* NbMoN2 (P-3m1), at 5 GPa: DFT-PBEsol density of electronic states g(E) within roughly 0.2 eV on either side of the Fermi level 0.384 states/eV per atom, average band velocity magnitude at E_F 6.242 10⁵ m/s
* rhombohedral NOZr2 (R-3m): DFT (LDA) density of electronic states g(E) within roughly 0.2 eV on either side of the Fermi level 0.371 states/eV per atom, average band velocity magnitude at E_F 7.516 10⁵ m/s